Simulation summary

baddeleyite-type hafnia, complex of a Sn-on-Hf substitution and a Sr-on-Hf substitution, charge -1, spin 1/2, about C1 symmetry, nucleus: Hf with 7 O at 1.98 to 2.33 Å, 2.19 Å from the atom with the most spin
functional: PBEsol on HSE06 geometries
remark: this charge is never the stable one; the isotropic part lacks core polarization
isotropic ¹⁷⁷Hf hyperfine coupling a: -15.7 MHz
axial ¹⁷⁷Hf hyperfine coupling b (A∥ = a + 2b): -0.70 MHz